First-principles data

crystal	case	functional	remark	core-level B 1s binding energy (from the vacuum level of the adsorbate-free surface, calibrated to one measured line) [eV]
bare β-Si3N4(0001)	B atom (bonded to 3 Cl, and to N of the surface) of intact adsorbed BCl3, coverage 0.67 per nm²	r2SCAN ΔSCF on r2SCAN+rVV10 geometries	its lab check passed, but had no case like this; the surface is metastable, as it has a lower form; at best metastable, as a reacted form is lower; less sure, as electrons probably drifted into a level that the hole pulls down	199.64